DFT results

With WC, we obtain for the (110) surface of thortveitite (O7Sc2Si2) (10.1 Å thick layer) an electron affinity χ of 2.97 eV.